Computed values

| Crystal | Symmetry | Case | Functional | Remark | Result | measured |
|---|---|---|---|---|---|---|
| SbScTe3 | Pnma, orthorhombic | yttrium incorporated on the scandium sublattice, 12.5% Y | DD-RSH-CAM | doubtful: differences from other cells or methods may come from unequal k-meshes, smearings or other settings | calculated widest gap in the density of states around E_F 1.189 eV; calculated energy of the lowest unoccupied state relative to the highest occupied state 1.189 eV | - |
| anti-bixbyite Mg3N2 | - | chromium incorporated on the magnesium sublattice, 1 in 24 | HSE06 hybrid DFT | - | calculated widest gap in the density of states around E_F 1.379 eV; calculated energy of the lowest unoccupied state relative to the highest occupied state 1.379 eV; total spin moment per cell 4 μB; max. atomic spin moment m_s 3.059 μB | undoped Mg3N2 (anti-bixbyite, Ia-3): band gap = 2.8 eV |